Computed values

Pt6Al8Si (R-3, #148); MACE-MPA-0 (machine-learned potential); energy of formation -0.92 eV/atom
Zr2TiSi2 (P4/mbm, #127); DFT (PBEsol); volume 17.2 Å³/atom